Calculated properties

Calculations on monoclinic Cd3Al2GaAs3Se3 in Cm with r2SCAN yield a calculated density of 5.018 g/cm^3, a mean nearest-neighbor separation of 2.488 Å, an a of 7.134 Å, a b lattice parameter of 12.36 Å, a c of 7.325 Å and a conventional unit cell angle β of 108.9 degrees. Calculations on tetragonal ordered Zr4Mo0.5W0.5Ge3 in I-42m with r2SCAN yield a calculated density of 8.126 g/cm^3, a mean nearest-neighbor separation of 2.732 Å, an a of 10.55 Å, a c of 5.310 Å, a mean bond length at the Mo site for 6-fold coordination of 2.664 Å and a mean bond length at the W site for 6-fold coordination of 2.663 Å. With r2SCAN, we obtain for ZrTiNbSb in I4/mmm a calculated density of 7.467 g/cm^3, a mean nearest-neighbor separation of 2.953 Å, an a of 5.067 Å, a c of 12.25 Å, a mean bond length at the Ti site for 10-fold coordination of 2.981 Å and a mean bond length at the Zr site for 10-fold coordination of 2.982 Å. With rVV10, we obtain for monoclinic FeNb2Te6 in C2/m a calculated density of 6.659 g/cm^3, a mean nearest-neighbor separation of 2.732 Å, an a of 14.00 Å, a b lattice parameter of 3.632 Å, a c of 11.33 Å and a conventional unit cell angle β of 119.3 degrees. Calculations on Mn4NiPd5Cu2 in I4/mmm with r2SCAN yield a calculated density of 9.251 g/cm^3, a mean nearest-neighbor separation of 2.623 Å, an a of 4.349 Å, a c of 17.80 Å, a mean bond length at the Pd site for 14-fold coordination of 2.805 Å and a mean bond length at the Ni site for 14-fold coordination of 2.813 Å. Calculations on ZrPtNiPd3 in R3m with r2SCAN yield a calculated density of 12.01 g/cm^3, a mean nearest-neighbor separation of 2.618 Å, an a of 5.173 Å, a c of 11.88 Å, a mean bond length at the Ni site for 6-fold coordination of 2.481 Å and a mean bond length at the Pd site for 6-fold coordination of 2.551 Å. With PBEsol, we obtain for MnSbO4 in P2/c a calculated density of 6.154 g/cm^3, a mean nearest-neighbor separation of 1.973 Å, an a of 4.591 Å, a b lattice parameter of 5.586 Å, a c of 5.064 Å and a conventional unit cell angle β of 90.86 degrees. With r2SCAN, we obtain for hexagonal Hf2MnO3 in P-62c a calculated density of 10.53 g/cm^3, a mean nearest-neighbor separation of 2.125 Å, an a of 5.197 Å, a c of 6.203 Å, a mean bond length at the Hf site for 3-fold coordination of 2.149 Å and a mean bond length at the Mn site for 3-fold coordination of 2.219 Å. With PBEsol, we obtain for monoclinic Pb3ZnSTe2Se in Pm a calculated density of 7.408 g/cm^3, a mean nearest-neighbor separation of 2.691 Å, an a of 7.388 Å, a b lattice parameter of 4.354 Å, a c of 7.563 Å and a conventional unit cell angle β of 104.0 degrees. Calculations on hexagonal BaPtO3 (barium platinate) in P63mc with r2SCAN yield a calculated density of 8.053 g/cm^3, a mean nearest-neighbor separation of 2.180 Å, an a of 5.703 Å, a c of 5.571 Å and a mean bond length at the Pt site for 6-fold coordination of 2.039 Å. Calculations on tetragonal ordered AmAs0.5P0.5 in P4/mmm with PBEsol yield a calculated density of 10.48 g/cm^3, a mean nearest-neighbor separation of 2.862 Å, a mean bond length at the P site for 6-fold coordination of 2.862 Å and a mean bond length at the As site for 6-fold coordination of 2.862 Å. With r2SCAN, we obtain for tetragonal Hf3TaMn2Au18 in I4mm a calculated density of 16.87 g/cm^3, a mean nearest-neighbor separation of 2.907 Å, an a of 5.909 Å, a c of 24.65 Å, a mean bond length at the Hf site for 12-fold coordination of 2.946 Å and a mean bond length at the Ta site for 12-fold coordination of 2.929 Å. Calculations on tetragonal ordered NaBr0.5Cl0.5 in P4/mmm with PBEsol yield a calculated density of 2.768 g/cm^3, a mean nearest-neighbor separation of 2.890 Å, a mean bond length at the Cl site for 6-fold coordination of 2.892 Å and a mean bond length at the Br site for 6-fold coordination of 2.892 Å. Calculations on orthorhombic CrIn2Se2S2 in Imma with PBEsol yield a calculated density of 5.216 g/cm^3, a mean nearest-neighbor separation of 2.485 Å, an a of 7.611 Å, a b lattice parameter of 7.870 Å, a c of 10.71 Å and a mean bond length at the Se site for 4-fold coordination of 2.620 Å. With r²SCAN+D3(BJ), we obtain for monoclinic ordered Al0.25In0.5Ga0.25Se0.5S0.5 in Cm a calculated density of 4.720 g/cm^3, a mean nearest-neighbor separation of 2.439 Å, an a of 10.94 Å, a b lattice parameter of 3.789 Å, a c of 9.890 Å and a conventional unit cell angle β of 109.8 degrees. With PBEsol, we obtain for orthorhombic Mg2LaPrPt2In6 in Pmm2 a calculated density of 8.713 g/cm^3, a mean nearest-neighbor separation of 2.788 Å, an a of 4.339 Å, a b lattice parameter of 8.277 Å, a c of 7.470 Å and a mean bond length at the La site for 13-fold coordination of 3.420 Å.